First-principles data

Pb on N's site in free-standing monolayer h-BN / rev-vdW-DF2 (remark: depends on the cell's size; not checked against measurements) / formation energy when neutral (from fcc Pb and N2 gas) 8.60 eV